First-principles data

formula; case; theory; average dynamical charge of Ti, Born (transverse) [e]; average dynamical charge of Hf, Born (transverse) [e]; average dynamical charge of Zr, Born (transverse) [e]; average dynamical charge of O, Born (transverse) [e]
polar orthorhombic (Pca21) Hf0.75Zr0.25O2 with Ti on 3.12% of the cation sites; stress-free, one quasi-random Hf23Zr8TiO64 cell; r²SCAN+rVV10; 5.19; 5.24; 5.32; -2.63